r2SCAN run on SnSrK₂S₄ [I4̄2m, No. 121], -4.5% equibiaxial strain in (001), other strain components zero finished: mean NN distance = 2.638 angstrom, shortest K–neighbor distance in the first coordination shell = 3.050 angstrom, maximum distance from K to its first-shell neighbors = 3.677 angstrom
r2SCAN run on AlHf₂ [P6₃/mmc, No. 194], fixed Nb₂Al cell finished: mean NN distance = 2.708 angstrom, mean distance between the Hf site and its first-shell neighbors = 2.936 angstrom